According to GGA-PBEsol, Y3RuGa3Ge2 in P-62m has a lowest optical phonon frequency at Γ (imaginary shown as negative) of 107.6 cm-1.
At the GGA-PBEsol level, YScSi in I4/mmm shows a lowest optical phonon frequency at Γ (imaginary shown as negative) of 111.2 cm-1.
At the PET-OMat-S (machine-learned potential) level, the Hf-Ni-Zn compound Hf3Ni2Zn9 in No. 71 shows a lowest optical phonon frequency at Γ (imaginary shown as negative) of 15.47 cm-1.
At the PET-OMAD-S (machine-learned potential) level, Sc6SiSe3S2 in No. 12 shows a lowest optical phonon frequency at Γ (imaginary shown as negative) of 116.3 cm-1.